DFT results

## cubic SrCl2
r2SCAN0 results
calculated direct gap Eg^dir: 7.82 eV
density: 3.10 g/cm^3
lab value: band gap = 7.5 eV, density = 3.052 g/cm³ (cubic, 298 K)

## MgCuAl (Cmcm)
r²SCAN results
V/N: 16 A^3/atom

## CaY2Se4 (I-42d)
GGA-PBE results
V/N: 24 A^3/atom

## LiSbO2 (P21/c)
GGA-PBE results
density: 4.22 g/cm^3
decomposition energy (negative if stable): 8 meV/atom
cohesive energy (E_coh): 4.25 eV/atom

## Mn2Tc3O8 (R3m)
r2SCAN+U results
V/N: 12 A^3/atom

## Ba2BiH (P4/nmm), gap: HSE06, wavelength: 589, thickness: 500
an independent-particle absorption spectrum (r2SCAN+rVV10, shifted to HSE06's gap) results
calculated absorption onset relative to the band gap: 0.03 eV
variation of the optical absorption onset with polarisation: 0.47 eV
α(589 nm): 9.30 per μm
maximum theoretical power conversion efficiency (PCE) of a solar absorber layer 500 nm thick: 31.0 %
real part of the complex refractive index at 589 nm: 3.79
Δn at 589 nm: 0.441

## Dy2Ir2In (P4/mbm)
GGA-PBE results
E_f: -0.7 eV/atom

## half-Heusler VNiSb
r²SCAN results
largest local moment: 1.91 μB
net magnetization: 0.46 T
absolute spin polarisation at the Fermi level: 100 %
energy by which FM order is favored over the best competing order: 41 meV per magnetic atom

## scheelite-type AgReO4
HSE results
calculated E_gap: 3.6 eV

## Tl2PdI4Br2 (Pc), gap: HSE06, wavelength: 589, thickness: 500
r2SCAN+rVV10 with independent particles and HSE06's gap results
electronic contribution to the relative permittivity at the independent-particle level: 10.61

## CdBrCl (P-3m1)
HSEsol results
V/N: 28 A^3/atom

## CsRuBr6 (R-3m)
r2SCAN+rVV10 results
V/N: 32 A^3/atom

## (C2H6O)2(Br2) (C2/m)
r2SCAN+D4 results
calculated E_gap: 2.8 eV

## ThOTe (P4/nmm)
r2SCAN+rVV10 results
density: 9.58 g/cm^3
decomposition energy (negative if stable): -97 meV/atom
cohesive energy (E_coh): 6.86 eV/atom
lab value: density = 9.72 g/cm³ (PbFCl type, X-ray density, X-ray diffraction)

## Pb3SiO5 (P1)
r2SCAN+rVV10 results
V/N: 16 A^3/atom

## Li5Fe2N4 (I222)
r²SCAN results
net magnetic moment μ: 0.0 μB per atom